We ran HSE06 on Al2Ca3Ge3O12 garnet and found that its computed direct gap Eg^dir is 5.68 eV. When it is measured, the optical gap is 6.0 eV (garnet, approximate, absorption edge near 210 nm, diffuse reflectance).

When Y2InSe in Cmcm is calculated with r2SCAN+rVV10, the net magnetic moment μ is 0.0 μ_B/atom.

We ran r2SCAN on GeIr2Nb2Si in P2_1/c, no. 14 and found that its rigidity modulus is 118 GPa and its tensile modulus is 306 GPa.

When S4TaZr in P2/m, no. 10 is calculated with rev-vdW-DF2, the net magnetic moment μ is 0.0 μ_B/atom.

We ran r2SCAN on a HLaSn(001) slab in Cmcm, no. 63 and found that its surface energy σ is 0.8 J/m².

We ran r2SCAN+rVV10 on LuRbS3Zn in Cmcm, no. 63 and found that its V/N is 24 Å³ per atom.

We ran r2SCAN0 on Ba16O15S in Im-3m, no. 229 and found that its net magnetic moment μ is 0.0 μ_B/atom.

We ran r2SCAN on chalcopyrite GeMgP2 and found that its computed direct gap Eg^dir is 1.74 eV. When GeMgP2 (sphalerite, F-43m) is measured, the band gap is 2.0 eV.

We ran r2SCAN+rVV10 on a Bi3InS6(30-1) slab in P2_1/m, no. 11 (remark: may be polar) and found that its surface energy σ is 0.5 J/m².

When IrTe2 in C2/m, no. 12 is calculated with r2SCAN+rVV10, the formation energy per atom is -0.3 eV/atom.

We ran r2SCAN on the (010) surface of Ag2HgSiTe3Se in Cm (remark: on (010), C next to Ag, H to Ag and Te) and found that its ΔE‡_diss(CH4*, r²SCAN) is 2.09 eV, its Ea(CH4(g) dissociative adsorption, r2SCAN) is 1.97 eV and its energy of the CH4 dissociation transition state with the r2SCAN functional is 1.97 eV.

We ran r2SCAN on CaPb3 in Pm-3m, no. 221 and found that its crystal density is 9.26 g/cc, its energy relative to competing phases is -49 meV atom⁻¹, its cohesive energy (E_coh) is 3.04 eV/atom and its DOS at EF is 0.26 per eV per atom.